crystal; space group; functional; remark; magnetization M [μB per atom]
La1 P2 Rh1 Ru1; I-4m2, #119; r²SCAN; -; 0.00
Hf2 Mg1 S4; C2/m, #12; r²SCAN; -; 0.00
trilithium hexafluorogallate (Li3GaF6); R3, #146; r²SCAN; -; 0.00
Mg5 Sb2 Te2; R-3m, #166; optB86b-vdW; -; 0.00
Al1 Cs1 O7 P2; P21/c, #14; r2SCAN+rVV10; -; 0.00
Ac1 Ga1 O1; Cmcm, #63; r2SCAN+rVV10; -; 0.00
K3 O7 Sc1 Si2; P63/mmc, #194; r²SCAN; -; 0.00
KGaSbH; P3m1; HSE06; -; 0.00
Cd1 Na2 O2; I4/mmm, #139; r²SCAN; -; 0.00
K1 Pb1; R-3m, #166; r2SCAN+rVV10; -; 0.00
F2 H2 Mg1 Sr1; Cmc21, #36; r2SCAN+rVV10; -; 0.00
mercury indium selenide (HgIn2Se4); C2/m, #12; HSE06+D3; -; 0.00
NaAlSn; P4/nmm; r²SCAN; -; 0.00
indium(II) sulfide (InS); Pnnm, #58; HSE06; -; 0.00
Ca1 Ge3 Te4; R3m, #160; r2SCAN+rVV10; -; 0.00
Hf2 Li1 N4 V1; I-4m2, #119; PBEsol; -; 0.00
Li1 Pd1 Si1; F-43m, #216; r²SCAN; -; 0.00
Br1 Cl3 Pb1; C2/m, #12; r²SCAN; -; 0.00
Ca1 F4 Pb1; Fd-3m, #227; HSE06; -; 0.00
uranium(III) nitride (UN); R-3m, #166; r²SCAN; -; 0.00
Bi1 Ru1 Th1; F-43m, #216; PBEsol; -; 0.00
B3 Pr4 Pt16; Pmm2, #25; r2SCAN+rVV10; 4f moments left out; 0.00
Sr3SiO; Imma; r²SCAN; -; 0.00
InAsO4·H2O; P-1, #2; r2SCAN+rVV10; -; 0.00
Ga4 V2 Zn1; P4/mbm, #127; r2SCAN+rVV10; -; 0.00
NaCl-type rubidium hydride; -; r2SCAN+rVV10; -; 0.00
Li2MoO3(TeO3); R3; r²SCAN; -; 0.00
Be1 Ge1 Th1; P63/mmc, #194; r2SCAN+rVV10; -; 0.00
Ge3 Y4; I-43d, #220; r²SCAN; -; 0.00
NaTiF5; C2/c; r²SCAN; -; 0.00
Hg1 Na1 P1; P63/mmc, #194; r²SCAN; -; 0.00
Na2MgO2; Pnma; r²SCAN; -; 0.00